r²SCAN on HSE06 geometries predicts that a Tc atom occupying a Ti lattice site in tetragonal O3SrTi (space group I4/mcm, no. 140) (charge -1, spin 1, about C2h symmetry, nucleus: Tc with 6 O at 1.98 to 2.02 Å, part of the defect and with the most spin) (remark: not checked against measurements; some of the distortion may be the host's own) has a ⁹⁹Tc nuclear quadrupole coupling constant (NQCC), eQV_zz/h of -11.9 MHz.
DD-PBE0 on HSE06 geometries gives a Tc atom occupying a Si lattice site in beta-N4Si3 (charge +2, spin 1/2, about Cs symmetry, nucleus: Tc with 4 N at 1.82 to 1.85 Å, part of the defect and with the most spin) (remark: not checked against measurements) a ⁹⁹Tc nuclear quadrupole coupling constant (NQCC), eQV_zz/h of 14.9 MHz.